DFT results

1. Nb<sub>2</sub>CoIr<sub>3</sub> (R-3m): AM05 mean density of states in a window of roughly ±0.2 eV centred on E<sub>F</sub> 1.344 states/eV per atom, spin polarisation in the vicinity of the Fermi level -6.73 %, max. atomic spin moment m<sub>s</sub> 0.408 μB
2. SnGe<sub>2</sub>C (R3m), +1% biaxial strain in the (0001) plane: DFT (r2SCAN) mean density of states in a window of roughly ±0.2 eV centred on E<sub>F</sub> 0.045 states/eV per atom, strain energy E<sub>s</sub> 2.673 meV/atom, average in-plane stress (tensile positive) 2.155 GPa
3. Ti<sub>6</sub>InSn (P-6m2): WC mean density of states in a window of roughly ±0.2 eV centred on E<sub>F</sub> 0.935 states/eV per atom
4. FePdPt2 (P4/mmm), +1.5% uniaxial strain along [110], other dimensions held: DFT (r2SCAN) mean density of states in a window of roughly ±0.2 eV centred on E<sub>F</sub> 0.655 states/eV per atom, avg. Fermi velocity v<sub>F</sub> 3.909 10⁵ m/s, max. atomic spin moment m<sub>s</sub> 3.585 μB, strain energy E<sub>s</sub> 3.483 meV/atom, σ<sub>uniaxial</sub> (tensile > 0) 4.990 GPa
5. B2 NiMn: DFT (r2SCAN) mean density of states in a window of roughly ±0.2 eV centred on E<sub>F</sub> 0.533 states/eV per atom, avg. Fermi velocity v<sub>F</sub> 4.160 10⁵ m/s, spin polarisation in the vicinity of the Fermi level -39.79 %, max. atomic spin moment m<sub>s</sub> 3.879 μB
6. GeSiCSn (P3m1), at 15 GPa: DFT (LDA) mean density of states in a window of roughly ±0.2 eV centred on E<sub>F</sub> 0.052 states/eV per atom
7. CoBi<sub>2</sub>O<sub>6</sub> (P-31m), +0.8% uniaxial strain along [0001]: HLE17 mean density of states in a window of roughly ±0.2 eV centred on E<sub>F</sub> 0.172 states/eV per atom, spin polarisation in the vicinity of the Fermi level -95.49 %, max. atomic spin moment m<sub>s</sub> 2.666 μB
8. SrNiP (P-6m2): HISS mean density of states in a window of roughly ±0.2 eV centred on E<sub>F</sub> 0.294 states/eV per atom, avg. Fermi velocity v<sub>F</sub> 7.532 10⁵ m/s
9. BaLaAg2Sb2 (P-3m1): WC mean density of states in a window of roughly ±0.2 eV centred on E<sub>F</sub> 0.587 states/eV per atom
10. PrScSi (I4/mmm): DFT (PBEsol) mean density of states in a window of roughly ±0.2 eV centred on E<sub>F</sub> 3.346 states/eV per atom, spin polarisation in the vicinity of the Fermi level 80.85 %, max. atomic spin moment m<sub>s</sub> 2.116 μB
11. PbGe7 (R3): DFT (r2SCAN) mean density of states in a window of roughly ±0.2 eV centred on E<sub>F</sub> 0.239 states/eV per atom
12. NbMoRuPt (Ama2): hybrid DFT (HSE06) mean density of states in a window of roughly ±0.2 eV centred on E<sub>F</sub> 0.737 states/eV per atom